Computed values

At the HSE06 level, YSc3O6 (R-3) shows a computed smallest valence-to-conduction band gap at the same k-point of 5.951 eV.